compound & symmetry & system & functional & energy in BEEF-vdW above the mixture of its competing phases [meV per atom] \\
\hline
CaC2-type yttrium dicarbide & - & compare: mixture & BEEF-vdW against the same mixture relaxed again & 44 \\
Hf5Si3 & P63/mcm & compare: mixture & BEEF-vdW against the same mixture relaxed again & 41 \\
Al3 C1 Zr5 & #193 & compare: mixture & BEEF-vdW against the same mixture relaxed again & 51 \\
Ru1 Sc2 Si2 & #12 & compare: mixture & BEEF-vdW against the same mixture relaxed again & 17 \\
Bi1 S4 Sc6 & #63 & compare: mixture & BEEF-vdW against the same mixture relaxed again & 17 \\
Nb5Pd4P4 & I4/m & compare: mixture & BEEF-vdW against the same mixture relaxed again & 23 \\
Bi1 Ni1 Pr1 & #216 & compare: mixture & BEEF-vdW against the same mixture relaxed again & -10 \\
Ba1 Ge1 Ni2 & #59 & compare: mixture & BEEF-vdW against the same mixture relaxed again & -11 \\
ZrTi4N & C2/c & compare: mixture & BEEF-vdW against the same mixture relaxed again & 52 \\
MnRhBi3 & Cmmm & compare: mixture & BEEF-vdW against the same mixture relaxed again & 24 \\